{"compound": "trigonal GaInSeTe", "space_group": "P3m1, No. 156", "system": "two-dimensional structure, layer count 3", "method": "r2SCAN+D3(BJ)", "remark": "doubtful", "valence band maximum below the vacuum level [eV]": 5.20}
{"compound": "monoclinic Hf3S4Se2", "space_group": "C2/m, No. 12", "system": "two-dimensional structure, 1 ML", "method": "DFT-LDA", "valence band maximum below the vacuum level [eV]": 6.01}